Simulation summary

| Compound | Symmetry | Case | Theory | Remark | Result |
|---|---|---|---|---|---|
| oP10-CrB₄ | - | - | PBE | - | average DOS within approximately ±0.2 eV of the Fermi level 0.088 states/eV per atom |
| Ni₅PtCoFe | P4/mmm, #123 | -2.4% uniaxial strain parallel to [110] | PBE | - | average DOS within approximately ±0.2 eV of the Fermi level 1.159 states/eV per atom; spin polarization around the Fermi energy -66.93 %; highest spin moment of any atom 2.868 Bohr magnetons; energy relative to the unstrained structure 6.246 meV atom⁻¹; applied uniaxial stress (σ > 0 for tension) -7.166 GPa |
| GaAlCu₆ | Pmm2, #25 | - | PBE | - | average DOS within approximately ±0.2 eV of the Fermi level 0.317 states/eV per atom |
| Pb₂GeSi₅ | Cmm2, #35 | - | LAK | - | average DOS within approximately ±0.2 eV of the Fermi level 0.024 states/eV per atom |
| NbN | P6₃mc, #186 | - | r2SCAN | - | average DOS within approximately ±0.2 eV of the Fermi level 0.261 states/eV per atom; ⟨vF⟩ 3.221 10⁵ m/s |
| HfNbRe2 | C2/m | - | r2SCAN | - | average DOS within approximately ±0.2 eV of the Fermi level 0.498 states/eV per atom; ⟨vF⟩ 6.353 10⁵ m/s |
| Sn₂CuAg₅ | Pmm2, #25 | -3% (010) biaxial strain | PBE | - | average DOS within approximately ±0.2 eV of the Fermi level 0.275 states/eV per atom; average in-plane stress (tensile positive) -2.395 GPa |
| HfSi | Cmmm, #65 | - | revPBE | - | average DOS within approximately ±0.2 eV of the Fermi level 0.467 states/eV per atom; ⟨vF⟩ 4.994 10⁵ m/s |
| Ni2GeSi | P21/m | +1.6% biaxial strain in the (100) plane | RPBE | - | average DOS within approximately ±0.2 eV of the Fermi level 0.359 states/eV per atom; average in-plane stress (tensile positive) 2.989 GPa |
| TaPb2CGe2 | P3m1 | at 1.5 GPa | SCAN | - | average DOS within approximately ±0.2 eV of the Fermi level 0.420 states/eV per atom |
| Nb3Sb | Pm-3n | +1% uniaxial strain along [110] | PBE | doubtful | average DOS within approximately ±0.2 eV of the Fermi level 0.492 states/eV per atom |
| tetragonal CrB | - | -1% uniaxial strain parallel to [100] | PBE | - | average DOS within approximately ±0.2 eV of the Fermi level 0.508 states/eV per atom |
| TiTa₃B₄ | Pm3̄m, #221 | - | rSCAN | - | average DOS within approximately ±0.2 eV of the Fermi level 0.210 states/eV per atom |
| Cd₃Pd | Pm3̄m, #221 | +1.5% uniaxial strain parallel to [001] | PBEsol | - | average DOS within approximately ±0.2 eV of the Fermi level 0.306 states/eV per atom; ⟨vF⟩ 11.88 10⁵ m/s; energy relative to the unstrained structure 0.370 meV atom⁻¹; applied uniaxial stress (σ > 0 for tension) 0.413 GPa |
| Fe₇Mn | Cmmm, #65 | - | PBEsol | - | average DOS within approximately ±0.2 eV of the Fermi level 1.022 states/eV per atom; spin polarization around the Fermi energy 45.62 %; highest spin moment of any atom 2.141 Bohr magnetons |
| Al₂In₂Ba | Imm2, #44 | - | r2SCAN+D3(BJ) | - | average DOS within approximately ±0.2 eV of the Fermi level 0.239 states/eV per atom |
| NiAs-type PtSb | P63/mmc | - | r2SCAN | - | average DOS within approximately ±0.2 eV of the Fermi level 0.445 states/eV per atom; ⟨vF⟩ 7.923 10⁵ m/s |
| Fe₃Ir | Cmmm, #65 | at a pressure of 4 GPa | LDA (VWN) | - | average DOS within approximately ±0.2 eV of the Fermi level 1.105 states/eV per atom; ⟨vF⟩ 2.961 10⁵ m/s; spin polarization around the Fermi energy -8.67 %; highest spin moment of any atom 2.592 Bohr magnetons |
| GeBiGaTe4 | - | sheet, on the lattice of GeBiSbTe4 | PBE | - | average DOS within approximately ±0.2 eV of the Fermi level 0.300 states/eV per atom |
| PtMoCSn | P3m1, #156 | at a pressure of 12 GPa | PBE | - | average DOS within approximately ±0.2 eV of the Fermi level 0.652 states/eV per atom |
| FeNiB2 | Pmc21 | -2.25% uniaxial strain along [100] | PBEsol | doubtful | average DOS within approximately ±0.2 eV of the Fermi level 0.379 states/eV per atom |
| In2AsSb | C222 | - | PBEsol | - | average DOS within approximately ±0.2 eV of the Fermi level 0.397 states/eV per atom; ⟨vF⟩ 10.05 10⁵ m/s |
| V3Mo2N5 | R-3m | on the lattice of Ti3Mo2N5 | PBEsol | - | average DOS within approximately ±0.2 eV of the Fermi level 0.796 states/eV per atom; spin polarization around the Fermi energy 14.81 %; highest spin moment of any atom 0.886 Bohr magnetons |
| Cu₂LuSi₂ | I4/mmm, #139 | at the lattice parameters of CaCu₂Si₂ | LDA | - | average DOS within approximately ±0.2 eV of the Fermi level 0.242 states/eV per atom |
| WNbSe₄ | - | 2D form | PBEsol | - | average DOS within approximately ±0.2 eV of the Fermi level 0.592 states/eV per atom |
| CrMoN2 | P-3m1 | +1% biaxial strain in the (10-10) plane | PBE | doubtful | average DOS within approximately ±0.2 eV of the Fermi level 0.701 states/eV per atom; ⟨vF⟩ 4.264 10⁵ m/s; energy relative to the unstrained structure 4.122 meV atom⁻¹; average in-plane stress (tensile positive) 7.387 GPa |
| BiIn₃Ag₃Sb | Pm, #6 | - | LAK | - | average DOS within approximately ±0.2 eV of the Fermi level 0.402 states/eV per atom |
| Zr2NS | R-3m | - | PBEsol | - | average DOS within approximately ±0.2 eV of the Fermi level 0.388 states/eV per atom; ⟨vF⟩ 5.675 10⁵ m/s |
| Al₂Zr₅C₃ | R3̄m, #166 | at the lattice parameters of Ti₅Al₂C₃ | PBE | - | average DOS within approximately ±0.2 eV of the Fermi level 0.515 states/eV per atom |
| La2RuAlO6 | P4/mmm | - | PBE | - | average DOS within approximately ±0.2 eV of the Fermi level 0.287 states/eV per atom; spin polarization around the Fermi energy -31.30 %; highest spin moment of any atom 0.568 Bohr magnetons |
| ZrNb₃CN₃ | Pm, #6 | - | PBE | - | average DOS within approximately ±0.2 eV of the Fermi level 0.382 states/eV per atom |
| RuMnO4 | Cmmm | - | RPBE | doubtful | average DOS within approximately ±0.2 eV of the Fermi level 0.478 states/eV per atom; spin polarization around the Fermi energy 28.45 %; highest spin moment of any atom 2.788 Bohr magnetons |